wurtzite ZnO in P6_3mc, Na_{Zn}–N_{O} complex, charge -1, spin 1/2, about C3v symmetry, nucleus: Zn with 4 O at 1.97 to 2.00 Å, 2.89 Å from the atom with the most spin
functional: r²SCAN on HSE06 geometries
remark: the isotropic part lacks core polarization
isotropic hyperfine coupling constant of ⁶⁷Zn: -6.12 MHz
axial component (A∥ − A_iso)/2 of the ⁶⁷Zn hyperfine tensor: 0.49 MHz